When C₁₄H₆Br₂O₂ (P1̄, no. 2) (at 8 GPa) is calculated with GW (G0W0 from PBEsol), the calculated minimum vertical band gap is 2.082 eV.

When Mg₂HgZnSe₃S (Cm, no. 8) (at 3 GPa) is calculated with mBEEF, the calculated minimum vertical band gap is 1.998 eV.